Calculated properties

At the rev-vdW-DF2 level, the reaction Hacac* → acac* + H* on Al/Ir-terminated IrAl(110) (Hacac: acetylacetone (enol), acac: acetylacetonate) shows a d<sub>TS</sub>(O-H), breaking bond of 1.21 angstrom, a ν<sub>imag</sub> of the transition state (magnitude, slab frozen) of 1110 1/cm, a net Bader charge of the adsorbate at the transition state of -1.17 e and a zero-point energy correction to the forward activation energy of -0.16 eV.

At the PBE0-D3(BJ)//ωB97X-D3(BJ) level, the gas-phase DEA reaction IrBr<sub>3</sub> + e⁻ → IrBr<sub>2</sub> + Br⁻ (remark: not checked against measurements) shows a thermodynamic threshold (T = 0 K) of -1.10 eV.

According to RPBE//rev-vdW-DF2, the surface reaction CCHCHCHO(ads) + O(ads) → CCHCHCO(ads) + OH(ads) on W(110) has an activation energy relative to the separately adsorbed reactants of 1.58 eV.

At the DFT (PBEsol) level, cadmium diffusion along the Σ5 (210)[001] symmetric tilt grain boundary in fcc copper (remark: the same calculation in r2SCAN missed its lab check; may depend on the cell's width) shows an activation energy difference relative to bulk diffusion, along the easiest direction of -0.45 eV and an E<sub>a</sub>,gb(min) − E<sub>a</sub>,bulk + ΔE<sub>seg</sub> of -1.29 eV.

According to DFT (r2SCAN), an interstitial O2 molecule in amorphous In-Ga oxide (In:Ga = 3:1) (at a site beside a void where it rests at charge 0 as a triplet O2 molecule, with O bonded to In at 2.57 Å, and O bonded to In at 2.47 Å, Fermi level at the conduction band minimum, against O2 gas) (remark: a learned potential made the glass; not checked against measurements, and a related check on crystals missed; without dispersion; one site in one model) has a ΔE<sub>f</sub> (charge 0) of 1.23 eV, a ΔE<sub>f</sub> (charge -1) of 0.74 eV and a ΔE<sub>f</sub> (charge -2) of 0.34 eV.

According to optB88-vdW//rev-vdW-DF2, Al(CH<sub>3</sub>)I(ads) → Al(CH<sub>3</sub>)(ads) + I(ads) on the Mo(110) surface (remark: the same calculation in rev-vdW-DF2 missed its lab check; an adsorbate has partly split; a pose with a barely broken bond is lower; an earlier saddle may be higher; the top lies below the separated reactants or products) has an energy barrier for the surface reaction from the adsorbed initial state of -0.04 eV.

According to RPBE//r2SCAN+rVV10, the removal of one surface atom as H2O(g) on α-quartz SiO2(0001) with 9.7 geminal silanols per nm², after adsorbing 5.6 HCl per nm² (1.44 nm² cell) (remark: not checked against measurements; an upper bound) has a ΔE<sub>rem</sub> (minimum over sites found, any ligands supplied by the surface) of 0.58 eV.

According to harmonic transition-state theory on optB88-vdW//rev-vdW-DF2, the reaction Co(CH3CH(CH2)NC(CH3)NCH(CH3)CH3)* → Co* + CH3CH(CH2)NC(CH3)NCH(CH3)CH3* on Co(0001) (remark: the same calculation in rev-vdW-DF2 missed its lab check on barriers) has a base-10 logarithm of the forward reaction rate constant in s⁻¹ at 200 °C of 2.2, a base-10 logarithm of the forward reaction rate constant in s⁻¹ at 300 °C of 3.9, a base-10 logarithm of the forward reaction rate constant in s⁻¹ at 400 °C of 5.2 and a log10(k<sub>rev</sub>/s⁻¹) at 300 °C, per site at unit coverages of 4.9.

At the hybrid DFT (HSE06) level, a silicon vacancy (V_Si) in the vicinity of the Si(001)-Si<sub>4</sub>O<sub>5</sub>N<sub>2</sub> interface (8.9 Å into the Si from interface 2, at a site bonded to 4 Si) (remark: one site in one model; a nearby site is lower; a lower state of another sort isn't counted; a broken-symmetry spin state; this method missed its lab check) shows an ε<sub>vert</sub>(0→-1) − E<sub>V</sub>(Si) of 0.90 eV, a structural relaxation energy after vertical charging, q = 0 to q = -1 of 0.19 eV, an ε<sub>vert</sub>(-1→0) − E<sub>V</sub>(Si) of 0.53 eV, a structural relaxation energy after vertical charging, q = -1 to q = 0 of 0.19 eV and a mass-weighted distortion ΔQ (0/-1) of 2.4 amu^½ Å.

At the r2SCAN+rVV10 level, a free-standing (111) film of 5 cation layers cut from monoclinic (P21/c) HfO2 (at -3% biaxial strain, bare) (remark: this method missed its lab check) shows an interlayer relaxation between cation layers 1 and 2 relative to the bulk (numbered from the surface, averaged over both faces) of 0.4 % and an interlayer relaxation between cation layers 2 and 3 relative to the bulk (numbered from the surface, averaged over both faces) of 1.4 %.

At the PBE0-D3(BJ) on r2SCAN+rVV10 geometries level, one H2O molecule in OSG (SiCOH) with one methyl group per three Si atoms (modeled as Si<sub>30</sub>C<sub>10</sub>O<sub>55</sub>H<sub>30</sub>) (at one cell's lowest site, centred 2.73 Å from the nearest atom of the undisturbed glass, closest contact H to O 2.15 Å) (remark: not checked against measurements; the glass is a bond-switching model) shows a gas insertion energy E<sub>ins</sub> (w.r.t. the free gas, negative for binding) of -0.50 eV.

According to r2SCAN+rVV10//rev-vdW-DF2, SiCl<sub>2</sub>F_ads → SiCl<sub>2</sub>_ads + F_ads on silicon-terminated tetragonal WSi<sub>2</sub>(112) (remark: not checked against measurements) has a ΔE of reaction with adsorbates at infinite separation of -0.34 eV.

At the hybrid DFT (HSE06) level, SrAg2 (Imma) (r2SCAN structure, axes a < b < c) shows a ballistic conductance per unit area across the (001) plane of 0.410 ×10¹⁵ S/m², a ballistic conductance per unit area across the (100) plane of 0.439 ×10¹⁵ S/m², a ballistic conductance per unit area across the (010) plane of 0.352 ×10¹⁵ S/m², a ballistic conductance per unit area across the (110) plane of 0.448 ×10¹⁵ S/m², a ballistic conductance per unit area across the (101) plane of 0.442 ×10¹⁵ S/m² and a ballistic conductance per unit area across the (011) plane of 0.385 ×10¹⁵ S/m².

At the DFT (PBEsol) level, the coincidence interface of Mo(110) with O-terminated α-quartz SiO2(0001) (matched at 17:6 surface cells, rotated by 4.7°, SiO2 strained by -0.9% and -4.3%) (remark: not checked against measurements; an idealized interface; the partner is strained, as a thick film wouldn't be; the partner has distorted; the bare oxygen-rich face may have a lower form; its electronic or magnetic state is unsure) shows a work of separation on the Mo side of the interface, with the Mo interfacial layer left behind of 6.30 J/m^2.

According to rev-vdW-DF2//r2SCAN+rVV10, the reaction O-H* + Ru(tmm)(CO)3 → O-Ru(CO)3(tmm·H)* (Ru(tmm)(CO)3 = tricarbonyl(trimethylenemethane)ruthenium) at a full inhibitor layer of acetic acid (bound by AcOH + OH* → C2H3O2* + H2O; 4.5 per nm²), less one molecule per cell, on hydroxylated m-ZrO<sub>2</sub>(-111) surface (4.5 bridging OH/nm²) (1.33 nm² cell) (remark: not checked against measurements) has an energy of the transition state with respect to the separated reactants of 1.23 eV, an E<sub>a</sub> from the adsorbed state of 1.97 eV, a TS energy on the inhibited surface relative to that on the uninhibited surface, each at its best site of 0.85 eV and a reaction energy from the separated reactants to the adsorbed products of 0.45 eV.

According to ωB97M-V/SMD//B3LYP-D4, aqueous H<sub>2</sub>O<sub>2</sub> oxidation, with NH<sub>3</sub> participating, of the Ge–Si bond in a cluster mimicking SiGe (GeH<sub>2</sub>(SiH<sub>3</sub>)-SiH<sub>3</sub>) (3 further explicit waters, etchant at 1 mol/L, its parts already together, an alternative to the lowest path found, multistep oxidation) (remark: this method missed its lab check; ωB97M-V's barriers for Ge and SiGe are far above those from measured etch rates) has a ΔG‡ at 25 °C (maximum rise in G from the reactants or any prior minimum) of 80.3 kJ mol⁻¹.

At the rev-vdW-DF2 level, Ti(CH<sub>3</sub>NCH<sub>2</sub>)(a) → Ti(a) + CH<sub>3</sub>NCH<sub>2</sub>(a) on the Ti<sub>5</sub>Si<sub>3</sub>(0001) surface terminated by both Si and Ti (remark: this method missed its lab check) shows an energy barrier for the surface reaction from the adsorbed initial state of 0.64 eV.

At the r2SCAN+rVV10 level, one triplet O2 molecule in Si<sub>4</sub>O<sub>5</sub>N<sub>2</sub> (amorphous) (at one cell's lowest site, centred 2.97 Å from the nearest atom of the undisturbed glass, closest contact O to O 2.94 Å, at rest) (remark: a learned potential made the glass; the search can miss sites where the gas takes an electron or reacts) shows a guest harm. vib. freq. (highest, glass fixed) of 1630 1/cm, a 2nd highest harmonic frequency of the guest (host atoms fixed) of 130 1/cm, a 3rd highest guest harmonic frequency in the frozen-host approximation of 90 1/cm, an ω<sub>harm</sub> of the guest (4th highest mode, fixed host) of 70 1/cm and an ω<sub>harm</sub> of the guest (5th highest mode, fixed host) of 50 1/cm.

At the r2SCAN+rVV10 level, antipolar orthorhombic (Pbca) HfO2 with Gd on 12.5% of the cation sites, Ti on 6.25% of the cation sites and compensating vacancies on 3.12% of the O sites (stress-free, one quasi-random Hf26Gd4Ti2O62 cell) (remark: not checked against measurements; 4f levels left out) shows a computed bandgap (counting any defect levels) of 3.53 eV.

At the r2SCAN on r2SCAN+rVV10 geometries level, a C atom (bonded to H, 2 C and Pt) of intact adsorbed Pt(MeCp)Me3 on bare Si(100), with buckled dimers (p(2×2)) (coverage 0.85 per nm²) (remark: partly dissociated, with a bond stretched by over 18%; at best metastable, as a reacted form is lower) shows an atoms-in-molecules (AIM) charge on C in the ground state of -0.14 e.

At the B2GP-PLYP-D3(BJ)//ωB97X-D3(BJ) level, dissociative electron capture by WF<sub>5</sub>(NCO) in the gas phase giving WF<sub>5</sub> + NCO⁻ (remark: not checked against measurements) shows a thermodynamic threshold (T = 0 K) of 0.36 eV.

According to LAK on r2SCAN geometries, an O atom (bonded to 2 In and 1 Ga; 2.96 Å from the defect) at an O vacancy holding one H (charge +1; as H on metal; the missing O was bonded to 2 In, 1 Ga and 1 Zn; nearest metals In at 2.1 Å, In at 2.3 Å, Ga at 2.3 Å, Zn at 3.0 Å and Zn at 3.4 Å) in amorphous mixed oxide of indium, gallium and zinc in the atomic proportions 2:1:3 (remark: such values missed their lab check; a learned potential made the glass) has a ¹⁷O NMR quadrupolar coupling parameter C_Q of -4.93 MHz.

At the r2SCAN+rVV10 level, a full inhibitor layer of ethanol (bound by EtOH → C2H5O* + H*, opening a bond of the surface) on amorphous Si<sub>3</sub>N<sub>4</sub> with 4.3×10¹⁴ cm⁻² NH<sub>2</sub> and 4.3×10¹⁴ cm⁻² NH (1.16 nm² cell, 1.7 molecules per nm²) (remark: one more molecule would fit; one patch of a glass that a learned potential made; sensitive to the site; the slab has a lower form; this layer may not form) shows a diameter of the largest hole left once the weakest-bound molecule is removed of 8.9 angstrom, a van der Waals surface coverage of 0.34, a D<sub>max</sub> of the openings in the layer of 6.7 angstrom and a mean h<sub>top</sub> of the molecules, measured from the surface of 3.8 angstrom.

At the DFT (r2SCAN) level, Cd-doped GaN (P63mc, 2.08% of Ga sites substituted, 9.2×10²⁰ cm⁻³) (periodic array of neutral dopants, at the undoped r2SCAN lattice, no spin-orbit coupling) (remark: not checked against measurements) shows a hole Fermi energy measured down from the top of the valence band of 0.080 eV and a depth of the Fermi level below the CBM of 2.325 eV.

At the HSE06 + transition-state theory with a kT/h prefactor level, defect-free O site near the all-amorphous interface of SiO<sub>2</sub> on InGaZnO<sub>4</sub> (3.2 Å into the amorphous SiO2 from interface 1, total charge +1, reaction: O-H → H on another O, sought towards the channel's middle) (remark: one path at one site in one model; may include a change elsewhere in the stack; not checked against measurements) shows a log10 of the zero-point-energy-corrected forward reaction frequency in Hz (s⁻¹) at 125 °C of 4.6, a log10 of the zero-point-energy-corrected forward reaction frequency in Hz (s⁻¹) at 400 °C of 8.2, a decadic logarithm of the ZPVE-corrected rate constant of the reverse reaction in s⁻¹ at 125 °C of -10.1 and a decadic logarithm of the ZPVE-corrected rate constant of the reverse reaction in s⁻¹ at 400 °C of -0.5.

According to DFT (r2SCAN), InGaZnO<sub>4</sub> (space group R3m) doped with 3.1×10²¹ cm⁻³ Be on 25% of the Zn sites (crystal with Ga and Zn in separate layers, periodic array of neutral dopants, at the undoped r2SCAN lattice, no spin-orbit coupling) (remark: not checked against measurements) has a conduction band velocity normalized to the undoped band's at the level one electron per dopant would reach (corrected for the dopant array's band folding) of 0.97, an unfolded conduction band (CB) weight at the Fermi level for an electron density equal to the dopant density of 95 %, a fraction of conduction-band weight on beryllium at the level one electron per dopant would fill to of 0.7 % and a site-projected conduction-band weight (replaced atom, before doping, at the level reached with one electron per dopant) of 1.9 %.

According to hybrid DFT (HSE06), an O vacancy holding one H (charge 0; as H on metal; the missing O was bonded to 2 Ga and 1 Zn; nearest metals Zn at 1.8 Å, Ga at 1.9 Å, Ga at 1.9 Å, Zn at 3.2 Å and In at 3.3 Å) in a-InGaZnO<sub>4</sub> (remark: not checked against measurements; a learned potential made the glass; it may ionize in a larger cell) has an energy measured from the midpoint of the two neighbouring charge states' energies (never thermodynamically stable if positive) of 0.76 eV.

At the ωB97M-V//ωB97X-D3(BJ) level, gaseous SiFBr (name: bromofluorosilylene) (remark: not checked against measurements) shows a vertical electron affinity of 0.58 eV, an adiabatic electron affinity (EA_a) of 0.83 eV and an anion VDE of 1.04 eV.

According to ωB97X-D3(BJ), gaseous VO(OMe)2 (name: dimethoxooxovanadium) has a Hirshfeld atomic charge of V of 0.64 e, a Hirshfeld charge of the monatomic O ligand on the V center of -0.35 e, a Hirshfeld fragment charge of each methoxido ligand of -0.14 e, a Hirshfeld spin on V of 1.03, a Hirshfeld spin density on the terminal O of the central V atom of -0.04 and a Hirshfeld spin population ρ<sub>s</sub> of each OCH₃ ligand of 0.01.

At the PBE0-D3(BJ)//ωB97X-D3(BJ) level, the gas-phase dissociative electron attachment e⁻ + RuI3 → RuI2 + I⁻ (remark: not checked against measurements) shows a thermodynamic threshold (T = 0 K) of -1.29 eV.

At the ωB97M-V/SMD//B3LYP-D4 level, the aqueous cleavage of the Ge-Ge bond of GeF3-GeH3 (a cluster model of germanium) by HF (3 further explicit waters, etchant at 1 mol/L, associative path) (remark: this method missed its lab check; ωB97M-V's barriers for Ge and SiGe are far above those from measured etch rates) shows a contribution of the gas-phase electronic energy to Δ‡G at T = 25 °C of 210.6 kJ mol⁻¹, a continuum solvation contribution to ΔG‡ at 25 °C of -78.2 kJ mol⁻¹, a ΔZPE term of the free-energy barrier ΔG‡ at 25 °C of -0.5 kJ mol⁻¹, a thermal enthalpy term ΔH‡_therm of the Gibbs energy of activation at 25 °C of -0.7 kJ mol⁻¹ and a −TΔS contribution to ΔG‡ at 25 °C of 54.4 kJ mol⁻¹.

According to LAK on r2SCAN geometries, an O atom (bonded to 1 Ga and 3 Zn; 3.76 Å from the defect) at an O vacancy (charge +2; the missing O was bonded to 1 In and 3 Zn; nearest metals In at 1.6 Å, Zn at 2.5 Å, Zn at 2.5 Å, Zn at 2.7 Å and Ga at 3.0 Å) in amorphous In-Ga-Zn oxide (In:Ga:Zn = 1:1:4) (remark: such values missed their lab check; a learned potential made the glass) has a ¹⁷O NMR quadrupolar coupling parameter C_Q of -2.56 MHz.